Simulation summary

β-Ti3Au in No. 223 | RPA@r²SCAN | formation energy: -0.3 eV atom⁻¹
alpha-PtO2 in P-3m1 | r²SCAN+rVV10 | V/N: 11 Å³/atom